formula, symmetry, system, theory, remark, result, lab value
fluorite-type Al2Pt, Fm-3m, -, PBEsol, -, "near-Fermi-level density of states (DOS, window half-width ≈ 0.2 eV) 0.388 states/eV per atom; average Fermi velocity 10.03 10⁵ m/s", -
ordered PtIrGe0.5Si1.5, Pm, fixed Pt2Ni2GeSi3 cell, PBE, -, "near-Fermi-level density of states (DOS, window half-width ≈ 0.2 eV) 0.158 states/eV per atom", -
Mo3Ta5, R32, -, AM05, -, "near-Fermi-level density of states (DOS, window half-width ≈ 0.2 eV) 1.058 states/eV per atom", -
AlInMnNi, P4/mmm, +2% biaxial strain in the (001) plane, LDA, -, "near-Fermi-level density of states (DOS, window half-width ≈ 0.2 eV) 0.552 states/eV per atom; spin polarisation of the electronic states near the Fermi level -9.12 %; largest on-site spin moment 2.294 Bohr magnetons; strain energy per atom 5.484 meV/atom; direction-averaged in-plane stress σip (positive for tension) 3.063 GPa", -
H2Sc, Fm-3m, fixed TiH2 cell, PBEsol, -, "near-Fermi-level density of states (DOS, window half-width ≈ 0.2 eV) 0.189 states/eV per atom; average Fermi velocity 6.537 10⁵ m/s", -
CSi4, Imma, -, r²SCAN, -, "near-Fermi-level density of states (DOS, window half-width ≈ 0.2 eV) 0.067 states/eV per atom", -
N3NbTi2, Immm, -, SCAN, -, "near-Fermi-level density of states (DOS, window half-width ≈ 0.2 eV) 0.422 states/eV per atom", -
β-Ge2Mo, I4/mmm, +3.6% [100]/[001] shear strain, LDA, -, "near-Fermi-level density of states (DOS, window half-width ≈ 0.2 eV) 0.259 states/eV per atom; average Fermi velocity 4.023 10⁵ m/s", -
BIr3Li3Zr2, R3m, -, LDA, -, "near-Fermi-level density of states (DOS, window half-width ≈ 0.2 eV) 0.578 states/eV per atom", -
AgAuO, P4/mmm, P = 2.5 GPa, r²SCAN, -, "near-Fermi-level density of states (DOS, window half-width ≈ 0.2 eV) 0.220 states/eV per atom; average Fermi velocity 7.673 10⁵ m/s", -
SnTaTe6Ti, P3m1, P = 4 GPa, MS2, -, "near-Fermi-level density of states (DOS, window half-width ≈ 0.2 eV) 0.540 states/eV per atom", -
Fe3Mn, P4/mmm, -, PBE, -, "near-Fermi-level density of states (DOS, window half-width ≈ 0.2 eV) 0.995 states/eV per atom; average Fermi velocity 2.439 10⁵ m/s; spin polarisation of the electronic states near the Fermi level 42.34 %; largest on-site spin moment 2.297 Bohr magnetons", -
Mg3Ni3As4, P-43m, -, AM05, doubtful, "near-Fermi-level density of states (DOS, window half-width ≈ 0.2 eV) 0.515 states/eV per atom", -
AuPt, P-6m2, -, LDA, -, "near-Fermi-level density of states (DOS, window half-width ≈ 0.2 eV) 0.496 states/eV per atom; average Fermi velocity 7.342 10⁵ m/s; G_Hill 58.22 GPa; Hill-averaged Young's modulus 161.8 GPa; energy relative to the CuPt-type phase 21.98 meV/atom", -
fcc H3La, -, -, revPBE, doubtful, "near-Fermi-level density of states (DOS, window half-width ≈ 0.2 eV) 0.020 states/eV per atom", -
N2NbV, Pmm2, +2.25% biaxial strain parallel to (001), r²SCAN, -, "near-Fermi-level density of states (DOS, window half-width ≈ 0.2 eV) 0.094 states/eV per atom; strain energy per atom 21.93 meV/atom; direction-averaged in-plane stress σip (positive for tension) 15.59 GPa", -
BaMn2O6Sn, P4/mmm, -, r²SCAN, -, "near-Fermi-level density of states (DOS, window half-width ≈ 0.2 eV) 0.211 states/eV per atom; spin polarisation of the electronic states near the Fermi level 91.45 %; largest on-site spin moment 3.139 Bohr magnetons", -
L12 TiZn3, Pm-3m, -1% uniaxial deformation along [110], PBEsol, -, "near-Fermi-level density of states (DOS, window half-width ≈ 0.2 eV) 0.754 states/eV per atom; average Fermi velocity 3.561 10⁵ m/s; strain energy per atom 0.408 meV/atom; uniaxial stress (tension positive) -0.876 GPa", -
ordered Hf0.5Ti0.5NbSi2, Pm, +1.5% biaxial strain parallel to (100), LAK, -, "near-Fermi-level density of states (DOS, window half-width ≈ 0.2 eV) 0.461 states/eV per atom", -
TiNb2N3, Immm, -, r²SCAN, -, "near-Fermi-level density of states (DOS, window half-width ≈ 0.2 eV) 0.417 states/eV per atom", -
Li2PbS5Sn, P3m1, -, rSCAN, -, "near-Fermi-level density of states (DOS, window half-width ≈ 0.2 eV) 0.248 states/eV per atom", -
Cu2LiP2, I4/mmm, +1.2% uniaxial deformation along [001], PBEsol, -, "near-Fermi-level density of states (DOS, window half-width ≈ 0.2 eV) 0.195 states/eV per atom", -
CdPtSeTe, P4/mmm, -, PBEsol, -, "near-Fermi-level density of states (DOS, window half-width ≈ 0.2 eV) 0.396 states/eV per atom; average Fermi velocity 8.902 10⁵ m/s", -
2H-TaS2, P63/mmc, at 6 GPa, r2SCAN+D3(BJ)-ATM, -, "near-Fermi-level density of states (DOS, window half-width ≈ 0.2 eV) 0.717 states/eV per atom", -
ordered Si2.5Ge0.5C2, I-4m2, "ε = +1.5% along [001], all other strain components zero", LDA, -, "near-Fermi-level density of states (DOS, window half-width ≈ 0.2 eV) 0.139 states/eV per atom", -
CoFe, P-6m2, -1% biaxial strain parallel to (0001), WC, -, "near-Fermi-level density of states (DOS, window half-width ≈ 0.2 eV) 1.599 states/eV per atom; average Fermi velocity 2.290 10⁵ m/s; spin polarisation of the electronic states near the Fermi level -42.22 %; largest on-site spin moment 2.203 Bohr magnetons", unstrained CoFe (Pm-3m): ordered moment = 2.9 μB (for Fe)
GaAlB2P4, Pmm2, -, LDA, doubtful, "near-Fermi-level density of states (DOS, window half-width ≈ 0.2 eV) 0.330 states/eV per atom", -
Pt6GeSi2, P31m, -, PBEsol, -, "near-Fermi-level density of states (DOS, window half-width ≈ 0.2 eV) 0.177 states/eV per atom", -
Fe3NiO4, Pmmm, +1% biaxial strain parallel to (001), LDA, doubtful, "near-Fermi-level density of states (DOS, window half-width ≈ 0.2 eV) 0.827 states/eV per atom; spin polarisation of the electronic states near the Fermi level -63.11 %", -
ordered Sn0.5Ge0.5, I-4m2, +0.8% biaxial strain parallel to (001), LDA, -, "near-Fermi-level density of states (DOS, window half-width ≈ 0.2 eV) 0.125 states/eV per atom", -
CHfNTi, R3m, -, PBE, -, "near-Fermi-level density of states (DOS, window half-width ≈ 0.2 eV) 0.308 states/eV per atom; average Fermi velocity 6.371 10⁵ m/s", -
Be3Mn, Pm-3m, -, PBEsol, -, "near-Fermi-level density of states (DOS, window half-width ≈ 0.2 eV) 0.471 states/eV per atom; average Fermi velocity 3.205 10⁵ m/s; spin polarisation of the electronic states near the Fermi level 48.27 %; largest on-site spin moment 1.031 Bohr magnetons", -